r2SCAN, for the best-conducting or the mean polarisation run on orthorhombic Mn3B (Cmcm) (remark: above a zero of ε1 at 0.22 eV that is too damped to count) finished: lowest plasmon energy ħω_p (highest-conductivity or averaged polarization) = 14.72 eV
r2SCAN meta-GGA run on tetragonal Al3Co7 (P4/mmm) finished: formation energy = -0.29 eV per atom
r2SCAN+U run on MgTa4VO12 (P1) finished: volumetric mass density = 7.58 g cm⁻³, ΔE vs. competing phases = 65 meV per atom
r2SCAN+rVV10 run on triclinic As16S17 (P1) finished: bulk modulus B0 = 11 GPa
AMSET without the carriers' screening of phonons (r2SCAN's bands fitted to HSE06's, with spin-orbit coupling) run on cubic ordered Mg0.75Hg0.25Te (P-43m) finished: n-type carrier mobility at 900 K computed with AMSET = 41 cm² V⁻¹ s⁻¹, maximum n-type power factor at 900 K (AMSET) = 6.5 μW/(cm K²), S (AMSET, ne = 10¹⁹ cm⁻³, T = 900 K) = -276 μV K⁻¹, zT_max (n-type, 900 K, assumed κ_lat) = 0.43, AMSET electron mobility along the second-best axis at 900 K = 41 cm² V⁻¹ s⁻¹, inverse electron lifetime due to polar phonons in the impurity-free crystal at 900 K = 198.4 per ps
an optimally tuned hybrid (PBE-based) run on Sc2Ti2O7 (Fd-3m) finished: min. direct gap minus Eg (optimally tuned hybrid DFT) = 0.02 eV, short-range HFX fraction αSR (tuned) = 22.8 %, quadratic spread of the Wannier function used to tune the functional = 1.14 Å²
optB86b-vdW run on cubic copper(I) tetracyanoborate (P-43m) finished: net magnetization = 0.00 μB per atom
DFT (PBEsol) run on orthorhombic VTa5(1 3 1) (Cmmm) finished: surface energy γ = 2.58 J/m2
r2SCAN meta-GGA run on cubic Bi5Ba3O12 (Ia-3d) finished: net magnetization = 0.00 μB per atom
Boltzmann equation in r2SCAN run on triclinic calcium pyrovanadate (P-1) finished: fractional contribution of intermode tunnelling to κph at T = 300 K from the phonon Boltzmann equation in r2SCAN = 23.40 %, max/min LTC anisotropy at 300 K (DFT-r2SCAN + BTE) = 1.52, κ_lat along the lowest-conductivity axis (T = 300 K, BTE, r²SCAN) = 2.03 W/mK, mean relative phonon linewidth at 300 K (BTE, r2SCAN) = 3.33 %, Tr(κL)/3 (r2SCAN, T = 300 K) = 2.4 W/mK
HSE06 hybrid DFT run on LaHo3S6 (P21/m) (remark: 4f levels left out) finished: calculated smallest valence-to-conduction band separation at the same k-point = 1.82 eV, bandgap calculated with spin–orbit coupling (SOC) = 1.80 eV
r2SCAN meta-GGA run on orthorhombic CoMn2Ge (Imm2) finished: modulus of elasticity in shear = 43 GPa, modulus of elasticity in tension = 115 GPa
r2SCAN meta-GGA run on rhombohedral NbHf3C2N2 (R-3m) finished: formation energy = -1.44 eV per atom
phonons alone in r2SCAN, at 300 K run on MgZn2-type Na2K finished: electronic mean free path ℓ at T = 300 K calculated with r²SCAN = 22.9 nm
DFT (PBEsol) run on rhombohedral SnV8(01-12) (R-3) finished: WF = 4.04 eV
r2SCAN meta-GGA run on L10 platinum manganese finished: formation energy = -0.73 eV per atom
r2SCAN meta-GGA run on hexagonal InPt2Y (P6_3/mmc) finished: formation energy = -1.07 eV per atom
r2SCAN meta-GGA run on monoclinic CdK4O3 (Cc) finished: formation energy = -1.23 eV per atom
r2SCAN+rVV10 run on monoclinic Te3Se (C2/m) finished: volumetric mass density = 6.48 g cm⁻³, ΔE vs. competing phases = 98 meV per atom, cohesive energy of the solid = 2.47 eV per atom, electronic density of states at the Fermi level N(EF) = 0.51 per eV per atom
DFT (PBEsol) run on orthorhombic ScBa2As2 (Ibam) finished: cell volume per atom = 31.3 Å3/atom
r2SCAN meta-GGA run on orthorhombic InFe2Sc6 (Immm) finished: volumetric mass density = 4.36 g cm⁻³, ΔE vs. competing phases = 56 meV per atom, cohesive energy of the solid = 4.16 eV per atom, electronic density of states at the Fermi level N(EF) = 0.82 per eV per atom
r2SCAN meta-GGA run on γ-Nb4N3 (I4/mmm) finished: ρph(300 K) along the best-conducting direction (r2SCAN, SOC-corrected where applicable) = 33.36 micro-ohm cm
B3LYP, of the electrons alone, at long wavelengths run on cubic perovskite potassium niobium oxide finished: optical birefringence = 0.000, refractive index = 2.302 [experimental value: KNbO3 (Amm2): refractive index = 2.33 (at 633 nm); KNbO3 (orthorhombic, Amm2): size of the birefringence = 0.1323 (single crystal, at 1064 nm)]
r2SCAN meta-GGA run on orthorhombic Pd2Sc5 (Cccm) finished: ρph(300 K) along the best-conducting direction (r2SCAN, SOC-corrected where applicable) = 82.74 micro-ohm cm